{"formula": "V_Ga close to the coherent In₀.₅Ga₀.₅As/InP(001) heterointerface, In₀.₅Ga₀.₅As strained to InP", "case": "5.2 Å into the In0.5Ga0.5As from interface 1, at a site bonded to 4 As", "xc": "HISS", "remark": "one site in one model; a metastable level in HSE06; the defect moves or rebonds away from this site; a broken-symmetry spin state; the same calculation in HSE06 missed its lab check", "0/-1 trap level above the In₀.₅Ga₀.₅As valence band edge [eV]": 0.55}
{"formula": "interstitial hydrogen close to the interface between Al₂O₃ and In₀.₅Ga₀.₅As(110)", "case": "0.3 Å into the amorphous Al2O3 from interface 2, the lower (110) face of In0.5Ga0.5As against Al2O3, bonded to 1 As at charge +1, bonded to 1 As at charge -1", "xc": "HSE06 hybrid DFT", "remark": "one site in one model; one charge is only metastable; this method missed its lab check", "+1/0 trap level above the In₀.₅Ga₀.₅As valence band edge [eV]": 0.63, "trap level (+1/0) below E_C of In₀.₅Ga₀.₅As [eV]": -0.11, "+1/0 CTL referenced to the VBM of amorphous Al₂O₃ [eV]": 3.92, "energy from the +1/0 transition level up to the amorphous Al₂O₃ CBM [eV]": 1.51}